Simulation summary

formula; case; method; remark; W 4f7/2 BE (vs. EF, one-point calibration to experiment) [eV]; ΔEB(W 4f7/2) relative to the substrate line [eV]
adsorbate-free W (110) facet; "surface W atom (bonded to 10 W, and to Si and Cl of the adsorbate; 0.1 Å above the adsorbate-free surface's top heavy atom) beside reacted SiCl2 (split into ClSi (on W) and Cl (on W)), coverage 0.88 per nm²"; PBEsol ΔSCF on r2SCAN+rVV10 geometries; "its lab check passed, but had no case like this; other products may be lower"; 31.22; -0.17